DFT results

GeSiO4 [C2221] by HSE06@PBE -> computed widest gap near the Fermi level 6.143 eV, computed gap between filled and empty levels 6.143 eV